Simulation summary

| Crystal | Space group | Case | Method | Remark | Result |
|---|---|---|---|---|---|
| Li2Pb2S3 | C2/m | (20-1) surface | r2SCAN+rVV10 | - | E$_{vac}$ − E$_{VBM}$ 4.20 eV |
| tetragonal Ti$_2$WB$_2$ (221) surface | P4/mbm | - | r2SCAN | - | surface energy 3.43 J m-2 |
| rhombohedral LuSc$_{15}$Ge$_{16}$O$_{56}$ | R$\bar{3}$m | - | r2SCAN | - | net spin moment 0.00 μB per atom |
| tetragonal MnCo$_4$Ge$_6$ | I$\bar{4}$2m | - | r2SCAN | - | bulk elastic modulus 146 GPa |
| tetragonal Ta$_2$Mo (103) surface | I4/mmm | - | r2SCAN | - | surface energy 2.77 J m-2 |
| monoclinic RbBSe$_3$ | P2$_1$/c | - | r2SCAN | - | formation enthalpy -0.67 eV per atom |
| Ce3HgO | Pm-3m | (100) surface | r2SCAN+rVV10 | - | surface energy 1.09 J m-2 |
| HfAu3 | Pmmn | - | r2SCAN+rVV10 | - | V/N 17.7 Å³ per atom |
| monoclinic Ta$_4$CN | C2/m | dilute Sc solute | r2SCAN | - | ΔH$_{sol}$(Sc) -1.14 eV; Sc solution enthalpy at saturation 0.55 eV; lattice volume change per dissolved scandium atom 1.8 Å^3 |
| Ca2Au2Bi | Cmmm | (061) surface | r2SCAN+rVV10 | - | work function Φ 3.57 eV |
| triclinic Cd$_8$Zn$_3$PtTe$_{12}$ | P1 | - | r2SCANh | - | maximum local moment m$_{max}$ 0.70 μ_B; net magnetization 0.00 T |
| orthorhombic TiRu$_7$O$_{16}$ (100) surface | Immm | - | r2SCAN | - | work function Φ 5.77 eV |
| triclinic Bi$_7$OsSb$_{24}$S$_{48}$ | P1 | - | r2SCAN+rVV10 | - | V/N 24.8 Å³ per atom |
| hexagonal GaHf$_3$N$_2$ | P6$_3$/mmc | - | r2SCAN+rVV10 | - | formation enthalpy -1.49 eV per atom |
| monoclinic Ga$_5$P$_3$Te$_3$ | Cc | - | a search for surface states (r2SCAN) | a narrow gap among heavy atoms, without spin-orbit coupling | theoretical energy range of the band gap covered by surface states 0.03 eV; theoretical extent of occupied surface states into the band gap 0.00 eV; theoretical energy depth to which empty surface states extend into the bandgap 0.03 eV |
| AgZnGaTe3 | I-42d | - | derived from HSE06, and from the study of doping limits (r2SCAN, against HSE06's band edges) | - | energy difference between the n-type and p-type doping limits 0.68 eV |